First-principles data

formula & symmetry & case & theory & hole effective mass mh* harmonically averaged over directions [m0] & strain energy [meV/atom] & uniaxial stress (tension positive) [GPa] \\
\hline
CdS2Zn & P-4m2, #115 & [110] axis strained by +2%, remaining dimensions unchanged & DFT (PBEsol) & 0.325 & 2.537 & 1.872 \\